At the AM05 level, monoclinic ordered Al0.625Ga0.375As0.5Sb0.5 (Pm) shows a Ga2AsSb–Al2AsSb mixing energy (R3m endmembers as reference) of 11.22 meV atom⁻¹.